crystal; space group; case; theory; remark; result
cerium-doped Hf0.5Zr0.5O2 in the polar Pca2_1 phase, Ce on 6.25% of cation sites; -; (111) epitaxial film, -1% biaxial strain, alloy modeled by one Hf15Zr15Ce2O64 SQS; HSE06 on r²SCAN+rVV10 geometries; not checked against measurements; theoretical band gap (counting any defect levels) 4.04 eV
dissociation of adsorbed SiCl2F2 into adsorbed SiClF2 and an adsorbed Cl atom on Si-terminated PtSi(011) (axes b < a < c); -; -; rev-vdW-DF2; this method missed its lab check; "transition-state energy relative to the adsorbed reactant 0.48 eV; apparent activation barrier, referenced to the gas-phase reactant 0.15 eV"
amorphous InGaZnO4 of low density (5.24 g/cm³); -; "In atom (with a share of the trapped electrons; neighbours O at 2.16, 2.25, 2.30 and 2.39 Å; nearest metal In at 3.04 Å; 5.12 Å from the defect) at an O vacancy holding one H (charge -1; as H on metal; the missing O was bonded to 1 In, 1 Ga and 1 Zn; nearest metals Ga at 1.8 Å, Zn at 2.1 Å, In at 2.3 Å, Zn at 2.9 Å and Zn at 3.2 Å)"; r2SCAN; "a learned potential made the glass; it may ionize in a larger cell; metals trap two of the electrons, and in HSE06 such forms are almost never as stable as charge +1"; increase in s-electron count within the atomic sphere relative to the same atom without the defect 0.18
2H-MoS2; -; C_S, 2H polytype, at the measured lattice, charge 0, C3v symmetry, local vibrational mode: the highest of 2, 2-fold degenerate; r2SCAN; -; "mode kinetic energy fraction on the defect C 0.92; mode KE fraction on one Mo (2.01 Å from defect C) 0.02; mode KE fraction on one Mo (2.02 Å from defect C) 0.02"
clean Si(001)-2×1; -; "reaction SiH3CH3(g) → SiH2CH3* + H* (dissociative adsorption; SiH2CH3 goes to the Ge atom and H to the Si atom) at neighbouring atoms of two dimers in one row (bare Si and bare Ge), 2.36 nm² cell"; r²SCAN+rVV10; -; "zero-point vibrational energy (ZPVE) correction to the barrier height, measured from the adsorbed state -0.06 eV; ZPE contribution to the saddle-point energy relative to the separated reactants -0.03 eV; zero-point energy correction to the adsorption energy before reaction 0.02 eV"
polar o-Hf0.5Zr0.5O2 with 6.25% of the cations replaced by Gd and 1.56% of the O sites left vacant as compensation; -; (001) layer under equibiaxial strain of -2%, one Hf15Zr15Gd2O63 special quasi-random cell, domain-wall-free switching with interchange of spacer and polar sublayers; r²SCAN+rVV10; -; "mean anion displacement relative to the cations 0.567 angstrom; path-averaged Z* per anion -2.03 e"
CHCHCHC(ads) → CHCHC(ads) + CH(ads) on Mo3Si(110) with Si termination; -; -; optB88-vdW//rev-vdW-DF2; the same calculation in rev-vdW-DF2 missed its lab check; transition-state energy relative to the adsorbed reactant 1.42 eV
Co grown pseudomorphically on Au(110); -; 1 ML; r²SCAN+rVV10; "includes a change of the substrate itself; a form with a torn or sheared substrate is lower"; "electronic work function (EWF) 4.34 eV; shortest bond from the contact layer to a substrate Au atom 2.56 angstrom; first-layer Bader charge per atom 0.48 e; surface-layer spin moment per atom, magnitude, from Hirshfeld analysis 2.09 μB; d-band center of the topmost atomic layer (EF = 0) -1.34 eV"
reaction Ni(CH2CHCH2)(Cp)* → Ni(CH2CHCH2)* + (Cp)* on Al/Ni-terminated NiAl(110) precovered with 12.8 Al per nm²; -; in-plane cell area 0.94 nm²; RPBE//rev-vdW-DF2; "this method puts whole depositions too far uphill; the surface itself rearranges"; reaction energy with each species adsorbed separately -2.29 eV
gaseous In(CH2Ph)Cl2; -; name: (benzyl)dichloroindium; ωB97M-V without VV10//ωB97X-D3(BJ); -; molecular dipole moment 3.63 D
wurtzite Al0.75Sc0.25N:Hf with 6.25% cation-site substitution and 2.08% of cation sites vacant for charge compensation; -; (0001) epitaxial film, +2% biaxial strain, alloy modeled by one Al32Sc12Hf3N48 SQS; HSE06 on r²SCAN+rVV10 geometries; this method missed its lab check; theoretical band gap (counting any defect levels) 3.64 eV
OH-terminated amorphous TiO2 (4.1 OH nm⁻²); -; "H2O adsorbed on a full inhibitor layer of (dimethylamino)trimethylsilane (bound by SiMe3(NMe2) + H* → SiC3H9* + C2H7N; 3.4 per nm²), A = 1.46 nm² per cell"; rev-vdW-DF2//r²SCAN+rVV10; "r2SCAN+rVV10 missed its lab check on layers' densities and losses; one patch of a glass that a learned potential made"; adsorption energy for molecular (undissociated) adsorption, negative if favourable -0.39 eV
extra gallium atom in organosilicate glass (SiCOH) with one methyl group per three Si; -; total charge +1, sample mean over the set of cells; HSE06 on r²SCAN geometries; "not checked against measurements; the glass is a bond-switching model"; barrier for 10 Å migration out of its deepest site 0.47 eV
Al3Sc; Pm-3m; He migration by the interstitial mechanism, under 1 bar of He, as if the solution stayed dilute and no compound formed; PBEsol + harmonic transition-state theory on rescaled r²SCAN geometries and vibrations; not checked against measurements; "log₁₀ of the permeability Φ (atoms m⁻¹ s⁻¹) at 100 °C -35.1; log₁₀ of the permeability Φ (atoms m⁻¹ s⁻¹) at 400 °C -12.1; log₁₀ of the permeability Φ (atoms m⁻¹ s⁻¹) at 800 °C -1.4"
an O vacancy holding two H in amorphous In-Ga-Zn oxide (In:Ga:Zn = 1:1:4); -; mean over sites; HSE06; "a learned potential made the glass; not checked against measurements; a larger cell would probably lower r2SCAN's barrier at some sites"; H2 formation barrier from two metal-bound H (lowest single hop, charge state 0) 1.64 eV
B1 MgO; -; Ni_i, neutral defects at 1e20 cm⁻³; PBEsol (partly with r²SCAN force constants) + T-matrix and Boltzmann transport; "the same calculation in r2SCAN missed its lab check; rough, as an atom is too loosely held to be harmonic"; LTC at room temperature with the defect modelled as massless and altering only the interatomic force constants 31.5 W/(m·K)